Calculated properties

r2SCAN on HSE06 geometries gives a defect pair of Sn at the Zn position and a missing Zn atom (Sn_{Zn}–v_{Zn}) in wurtzite zinc(II) oxide (#186) (charge +2, spin 1, about Cs symmetry, nucleus: Zn with 4 O at 1.94 to 2.00 Å, 2.0 Å from the atom with the most spin, mean of 2 alike) (remark: the isotropic part lacks core polarization) an isotropic ⁶⁷Zn hyperfine coupling a of -10.5 MHz and an axial ⁶⁷Zn hyperfine coupling b (A∥ = a + 2b) of -1.14 MHz.